Compound; Space group; Case; Method; Density of electronic states g(E) within roughly 0.4 eV on either side of the Fermi level [states/eV per atom]
Ge₄Si₃C; P3m1; substitutional Sn impurity at the Ge site (Sn_Ge) (site 3 of 4), substitution level 1/16; AM05; 0.128